Calculated properties

Calculations on the F-terminated α-cristobalite SiO<sub>2</sub>(101) surface (4.9 F/nm²) after adsorption of 1.2 HF molecules per nm² (surface unit cell of 1.63 nm²) with r2SCAN+rVV10 (remark: a rebuilt layer, which a real surface needn't reach) yield a highest occupied level of the slab's upper half (relative to vacuum) of -7.89 eV and a lowest unoccupied level of the slab's upper half (relative to vacuum) of -2.10 eV.